Simulation summary

Calculations on RuIr2O6 [P42/mnm] (double counting: following, bands: pbesol, kelvin: 600) with PBEsol+DMFT at 600 K yield a smaller of the magnetic-ion shares of the valence and conduction band edge states in DMFT, taken as 0 when no gap exists or a wide band sets it of 0.00 % and a Z_DMFT of 0.84.
With r2SCAN+DMFT at 600 K with a fixed double counting, we obtain for Re3MnC [P6_3mc] (double counting: fixed, bands: r2scan, kelvin: 600) a smaller of the magnetic-ion shares of the valence and conduction band edge states in DMFT, taken as 0 when no gap exists or a wide band sets it of 0.00 %.
With PBEsol+DMFT at 600 K with a fixed double counting, we obtain for YMnAl4 [F-43m] (double counting: fixed, bands: pbesol, kelvin: 600) a smaller of the magnetic-ion shares of the valence and conduction band edge states in DMFT, taken as 0 when no gap exists or a wide band sets it of 0.00 % and an average long-lived magnetic moment of the Mn atoms from DMFT of 3.56 Bohr magnetons.
With r2SCAN+DMFT at 600 K, we obtain for RuRe2O6 [P321] a smaller of the magnetic-ion shares of the valence and conduction band edge states in DMFT, taken as 0 when no gap exists or a wide band sets it of 0.00 %.
With PBEsol+DMFT at 600 K with a fixed double counting, we obtain for Y3FeC4 [Immm] (double counting: fixed, bands: pbesol, kelvin: 600) a smaller of the magnetic-ion shares of the valence and conduction band edge states in DMFT, taken as 0 when no gap exists or a wide band sets it of 0.00 %.
With r2SCAN+DMFT at 600 K with a fixed double counting, we obtain for CaCoC [P4_2/mmc] (double counting: fixed, bands: r2scan, kelvin: 600) a smaller of the magnetic-ion shares of the valence and conduction band edge states in DMFT, taken as 0 when no gap exists or a wide band sets it of 0.00 %.
With PBEsol+DMFT at 600 K, we obtain for Mn2ZrO4 [P4_122] (double counting: following, bands: pbesol, kelvin: 600) a smaller of the magnetic-ion shares of the valence and conduction band edge states in DMFT, taken as 0 when no gap exists or a wide band sets it of 6 % and an average long-lived magnetic moment of the Mn atoms from DMFT of 4.83 Bohr magnetons.
Calculations on Ti6AlC4 [Cmcm] with PBEsol+DMFT at 600 K with a fixed double counting yield a smaller of the magnetic-ion shares of the valence and conduction band edge states in DMFT, taken as 0 when no gap exists or a wide band sets it of 0.00 %.
Calculations on Sr2CaY2Fe2Nb2As2N6S [I4/mmm] (double counting: fixed, bands: r2scan, kelvin: 600) with r2SCAN+DMFT at 600 K with a fixed double counting yield a smaller of the magnetic-ion shares of the valence and conduction band edge states in DMFT, taken as 0 when no gap exists or a wide band sets it of 0.00 %.
Calculations on HgTi2Te4 [Fd-3m] (double counting: fixed, bands: pbesol, kelvin: 600) with PBEsol+DMFT at 600 K with a fixed double counting yield a smaller of the magnetic-ion shares of the valence and conduction band edge states in DMFT, taken as 0 when no gap exists or a wide band sets it of 0.00 %.
With r2SCAN+DMFT at 600 K, we obtain for VSi2N4 [P63/mmc] (double counting: following, bands: r2scan, kelvin: 600) a smaller of the magnetic-ion shares of the valence and conduction band edge states in DMFT, taken as 0 when no gap exists or a wide band sets it of 0.00 %.
With PBEsol+DMFT at 1200 K, we obtain for MnFeF6 [C2/c] (double counting: following, kelvin: 1200) a smaller of the magnetic-ion shares of the valence and conduction band edge states in DMFT, taken as 0 when no gap exists or a wide band sets it of 62 %.